WC predicts that ordered Y3Ru2Zn0.5Cd0.5 (P4/mmm) (superlattice, 1/1 stacking) (remark: doubtful: it includes the strain energy of another functional's geometry) has an E_form of -0.36 eV atom⁻¹.
TPSS gives AgCdNaSSe (P3m1) (superlattice, 1/1 stacking) an E_form of -0.58 eV atom⁻¹.
revTPSS gives Zr4TeSSe6 (Pm) (remark: doubtful: it includes the strain energy of another functional's geometry) an E_form of -1.36 eV atom⁻¹.
DFT (PBEsol) gives AgAlGaHgO4 (P-6m2) (superlattice, 2/2 stacking) an E_form of -1.63 eV atom⁻¹.
DFT (PBEsol) predicts that ordered Hf0.5Ti0.5W2N (P21/m) (superlattice, 2/2 stacking) has an E_form of -0.84 eV atom⁻¹.
MACE-MPA-0 (machine-learned potential) predicts that NiZr4 (I4/m) has an E_form of -0.14 eV atom⁻¹.
r2SCAN+D3(BJ) gives As2CCsK (C2/m) (superlattice, 4/4 stacking) an E_form of -0.11 eV atom⁻¹.
AM05 gives D03 TaW3 (remark: doubtful: it includes the strain energy of another functional's geometry) an E_form of -0.07 eV atom⁻¹.